Calculated properties

Compound  System  Functional  Remark  ZPE correction to Ea,fwd with ordinary hydrogen (protium) [eV]  ZPE(TS) − ZPE(initial state), D isotope [eV]  Zero-point energy correction to the reverse barrier for hydrogen [eV]  ZPE correction to the reverse activation energy (D) [eV]  Zero-point energy of the products minus that of the reactants, with hydrogen [eV]  Reaction-energy shift from zero-point motion for ²H [eV]
two-Si-backed N dangling-bond trap near the Si3N4-on-Si(001) interface  0.0 Å into the Si from interface 2, total charge +1, reaction: among the atoms of N-H + H in a bond of the channel, a step that breaks Si-H and Si-H and forms Si-Si and N-H  DFT (r2SCAN)  one path at one site in one model; a more direct path may be much lower; the reactants have a lower arrangement; only H's modes are counted; the same calculation in HSE06 missed its lab check  -0.083  -0.059  -0.185  -0.131  0.102  0.072
SiO2 on Si(001)  Si dangling bond (backed by three Si, a centre of the Pb family) near the interface, 0.9 Å into the Si from interface 1, total charge +1, reaction: Si-H + H in a bond of the channel → bare Si + H2  DFT (r2SCAN)  one path at one site in one model; the H2 is bound to the site; may include a change elsewhere in the stack; only H's modes are counted; the same calculation in HSE06 missed its lab check  -0.135  -0.095  -0.114  -0.081  -0.021  -0.015
oxygen vacancy near the a-Al2O3/a-InGa3Zn2O8 interface  2.6 Å into the amorphous InGa3Zn2O8 from interface 1, total charge 0, reaction: the O vacancy + H2 → 2 H on its cations  DFT (r2SCAN)  one path at one site in one model; only H's modes are counted; not checked against measurements  -0.104  -0.073  -0.098  -0.069  -0.006  -0.004
an O vacancy near the interface of amorphous HfO2 on amorphous InGaZnO4  1.0 Å into the amorphous InGaZnO4 from interface 1, total charge +2, reaction: H in the O vacancy + H on a nearby anion → the vacancy + H2  DFT (r2SCAN)  one path at one site in one model; only H's modes are counted; not checked against measurements  -0.157  -0.111  -0.045  -0.032  -0.113  -0.080